DFT (LDA) gives U2PN2 (space group I4/mmm) (remark: doubtful) a lowest optical phonon at the zone centre (negative if imaginary) of 86.87 cm⁻¹. DFT-PBEsol predicts that YS2 (space group C2/m) has a lowest optical phonon at the zone centre (negative if imaginary) of 85.09 cm⁻¹, a mean electronic relative permittivity of 7.274 and a long-wavelength refractive index (mean over directions) of 2.697. DFT-PBEsol predicts that Na3Rb2Br5 (space group C2/m) has a lowest optical phonon at the zone centre (negative if imaginary) of 41.99 cm⁻¹. MACE-MPA-0 (machine-learned potential) gives Mn2CuSe4 (space group C2/m) a lowest optical phonon at the zone centre (negative if imaginary) of 48.80 cm⁻¹.